Simulation summary

## LaIr2B2 (lanthanum iridium boride) (Fddd)
r2SCAN results
net magnetic moment μ: 0.00 μB/atom